{"formula": "Cl⁺ fragment ion production via e⁻ + Sb(CF3)Cl2 → Sb(CF3)Cl + Cl⁺ + 2e⁻ in the gas phase", "xc": "CCSD(T)//ωB97X-D3(BJ)", "remark": "not checked against measurements", "thermochemical threshold energy at 0 K [eV]": 16.23}
{"formula": "gas-phase dissociative ionization e⁻ + TaEtCl → TaEt⁺ (rearranged) + Cl + 2 e⁻", "xc": "ωB97M-V//ωB97X-D3(BJ)", "remark": "not checked against measurements; a ground state's spin is unsure", "thermochemical threshold energy at 0 K [eV]": 11.90}
{"formula": "reaction GeH(SiH3)(g) + e⁻ → GeH⁺(g) + SiH3⁻(g) + e⁻", "xc": "CCSD(T)//ωB97X-D3(BJ)", "remark": "not checked against measurements", "thermochemical threshold energy at 0 K [eV]": 8.81}
{"formula": "gas-phase dissociative electron attachment e⁻ + nacnac → CH3NC(CH3)CHC(CH3)N + CH3⁻", "case": "parent molecule: the neutral radical of the N,N'-dimethyl-2,4-pentanediiminato ligand", "xc": "r²SCAN-D4//ωB97X-D3(BJ)", "remark": "not checked against measurements", "thermochemical threshold energy at 0 K [eV]": 2.86}
{"formula": "the gas-phase dissociative electron attachment e⁻ + CoOF → CoO⁻ + F", "xc": "B2GP-PLYP-D3(BJ)//ωB97X-D3(BJ)", "remark": "not checked against measurements; a ground state's spin is unsure", "thermochemical threshold energy at 0 K [eV]": 3.74}
{"formula": "the gas-phase dissociative ionization e⁻ + MoCl3(NH2) → MoCl3 + NH2⁺ + 2 e⁻", "xc": "r²SCAN-D4//ωB97X-D3(BJ)", "remark": "not checked against measurements", "thermochemical threshold energy at 0 K [eV]": 14.20}
{"formula": "O⁺ fragment ion production via e⁻ + F3NO → NF3 + O⁺ + 2e⁻ in the gas phase", "xc": "CCSD(T)//ωB97X-D3(BJ)", "remark": "not checked against measurements", "thermochemical threshold energy at 0 K [eV]": 16.30}
{"formula": "gas-phase dissociative electron attachment e⁻ + ScCp → Sc + Cp⁻", "xc": "B2GP-PLYP-D3(BJ)//ωB97X-D3(BJ)", "remark": "not checked against measurements", "thermochemical threshold energy at 0 K [eV]": 1.70}
{"formula": "the gas-phase ion-pair formation e⁻ + C5F10O → CF3C(O)C(CF3)2⁺ (as loosely held pieces) + F⁻ + e⁻", "case": "parent molecule: perfluoro(3-methyl-2-butanone)", "xc": "PBE0-D3(BJ)//ωB97X-D3(BJ)", "remark": "not checked against measurements", "thermochemical threshold energy at 0 K [eV]": 8.81}
{"formula": "electron-induced cleavage of a free TaF2(NH2) molecule into neutral TaF2, the NH2⁺ fragment ion and 2 outgoing electrons", "xc": "CCSD(T)//ωB97X-D3(BJ)", "remark": "not checked against measurements; a ground state's spin is unsure", "thermochemical threshold energy at 0 K [eV]": 15.65}
{"formula": "the gas-phase dissociative ionization e⁻ + W(CO)(NO) → W(NO) + CO⁺ + 2 e⁻", "xc": "ωB97M-V//ωB97X-D3(BJ)", "remark": "not checked against measurements; a ground state's spin is unsure; spin-contaminated", "thermochemical threshold energy at 0 K [eV]": 15.65}
{"formula": "IrOF⁺ formation from gas-phase IrO2F (e⁻ + IrO2F → IrOF⁺ + O + 2e⁻)", "xc": "B2GP-PLYP-D3(BJ)//ωB97X-D3(BJ)", "remark": "not checked against measurements; spin-contaminated", "thermochemical threshold energy at 0 K [eV]": 15.36}
{"formula": "gas-phase dissociative electron attachment e⁻ + Ru(allyl)Br(CO)2 → RuBr(CO)2 + allyl⁻", "xc": "r²SCAN-D4//ωB97X-D3(BJ)", "remark": "not checked against measurements", "thermochemical threshold energy at 0 K [eV]": 1.86}
{"formula": "gas-phase dissociative ionization e⁻ + BHMeCl → BMeCl⁺ + H + 2 e⁻", "xc": "ωB97M-V//ωB97X-D3(BJ)", "remark": "not checked against measurements", "thermochemical threshold energy at 0 K [eV]": 11.01}
{"formula": "gas-phase dissociative electron attachment e⁻ + As(vinyl) → As⁻ + C2H3", "xc": "B2GP-PLYP-D3(BJ)//ωB97X-D3(BJ)", "remark": "not checked against measurements", "thermochemical threshold energy at 0 K [eV]": 2.12}
{"formula": "gas-phase ion-pair formation e⁻ + 1-C4H8 → CH2CHCH2CH2⁺ (rearranged) + H⁻ + e⁻", "case": "parent molecule: 1-butene", "xc": "B2GP-PLYP-D3(BJ)//ωB97X-D3(BJ)", "remark": "not checked against measurements", "thermochemical threshold energy at 0 K [eV]": 10.27}
{"formula": "the gas-phase ion-pair formation e⁻ + AlHCl2 → AlCl2⁺ + H⁻ + e⁻", "xc": "r²SCAN-D4//ωB97X-D3(BJ)", "remark": "not checked against measurements", "thermochemical threshold energy at 0 K [eV]": 10.66}
{"formula": "the gas-phase dissociative electron attachment e⁻ + n-C3F7OCF=CF2 → CF3CFCF2OCFCF2 + F⁻", "case": "parent molecule: perfluoro(propyl vinyl ether)", "xc": "ωB97M-V//ωB97X-D3(BJ)", "remark": "not checked against measurements", "thermochemical threshold energy at 0 K [eV]": 1.66}
{"formula": "the gas-phase dissociative electron attachment e⁻ + SiH2FI → SiHFI + H⁻", "xc": "CCSD(T)//ωB97X-D3(BJ)", "remark": "not checked against measurements", "thermochemical threshold energy at 0 K [eV]": 3.18}
{"formula": "the gas-phase dissociative ionization e⁻ + Sn(O2CH)2 → Sn(O2CH) + O2CH⁺ (rearranged) + 2 e⁻", "xc": "r²SCAN-D4//ωB97X-D3(BJ)", "remark": "not checked against measurements", "thermochemical threshold energy at 0 K [eV]": 11.81}
{"formula": "dissociative electron capture by gaseous GaFBr2 to give GaBr2 + F⁻", "xc": "CCSD(T)//ωB97X-D3(BJ)", "remark": "not checked against measurements", "thermochemical threshold energy at 0 K [eV]": 1.87}
{"formula": "dissociative electron ionisation of an isolated Si(SiH3)3 molecule into Si(SiH3)2⁺, neutral SiH3 and 2 outgoing electrons", "xc": "r²SCAN-D4//ωB97X-D3(BJ)", "remark": "not checked against measurements", "thermochemical threshold energy at 0 K [eV]": 10.51}
{"formula": "InFBr⁺ formation from gas-phase InF2Br (e⁻ + InF2Br → InFBr⁺ + F + 2e⁻)", "xc": "CCSD(T)//ωB97X-D3(BJ)", "remark": "not checked against measurements", "thermochemical threshold energy at 0 K [eV]": 12.81}
{"formula": "dissociative electron capture by gaseous Al(SiH3)Cl2 to give Al(SiH3)Cl + Cl⁻", "xc": "B2GP-PLYP-D3(BJ)//ωB97X-D3(BJ)", "remark": "not checked against measurements", "thermochemical threshold energy at 0 K [eV]": 1.42}